Computed values

Within HISS + one-dimensional multiphonon theory with HSE06 coupling, Ag on Sn's site in rutile SnO2 (P42/mnm) (net spin 2 μB at charge -1 and 1 μB at charge -2) (remark: depends on where the coupling is taken; such values missed their lab check badly, and real capture can be far faster) is found to have a direct multiphonon electron capture cross-section at 300 K, charge state -1 of 1.6e-17 cm². Within DD-r2SCAN + one-dimensional multiphonon theory with HSE06 coupling, the N_i-Ti_Hf associate in monoclinic hafnium dioxide (spin magnetic moments of 0 and 1 μB in charge states +1 and 0, respectively, metastable in charge state +1) (remark: a lower electronic state was found; one charge is never the lowest (negative U); the host also self-traps holes; depends on where the coupling is taken; such values missed their lab check badly, and real capture can be far faster) is found to have a direct MPE hole capture cross section at 300 K (initial charge 0) of 5.5e-16 cm².